transition-state theory on rev-vdW-DF2//r2SCAN+rVV10 run on a-HfO2 surface covered with fluorine at 6.7 atoms/nm², MoO2Cl2 adsorbed on a full inhibitor layer of butanethiol (bound by BuSH + F* → C4H9S* + HF; 4.2 per nm²), less one molecule per cell,, 1.19 nm² supercell (remark: not checked against measurements; one patch of a glass that a learned potential made; the slab has a lower form; with estimated vibrations) finished: molecular desorption activation energy from the local Arrhenius slope at 400 °C = 0.73 eV, common logarithm of k_des in s⁻¹ for the molecularly adsorbed species leaving intact at 250 °C = 10.9, common logarithm of k_des in s⁻¹ for the molecularly adsorbed species leaving intact at 400 °C = 12.5